* α-cristobalite SiO2(101) with 4.9 single silanols per nm², reaction O-TaCl4* + H → O-TaCl3* + HCl (ligand's removal by a hydrogen atom; following O-H* + TaCl5 → O-TaCl4* + HCl; the grafted Ta is bonded to one O and one OH of the surface), 1.63 nm² cell: r2SCAN+rVV10 vacuum-referenced highest occupied level of the reacted slab once any volatile product has desorbed -4.69 eV, lowest unoccupied eigenvalue of the final-state slab (E_vac = 0, any gas-phase product removed) -3.53 eV, Δμ⊥ per cell after the step vs. the surface before it (positive outward, any gas product removed) -0.23 e Å
* Si(100)-(2×1), with one F on each dimer atom, etch step (*Ge)(*Si)(*SiF)SiF + HF(g) → (*Si)(*SiF)SiF2 + *GeH (HF breaking the Si-Ge back bond; Ge in place of one of the site's Si neighbours), 1.18 nm² cell: r2SCAN+rVV10 (remark: its k-points omit Γ, so the gap may be too wide) position of the slab's highest filled level prior to reaction, with the vacuum level set to zero -6.74 eV, vacuum-aligned LUMO level of the starting slab -5.31 eV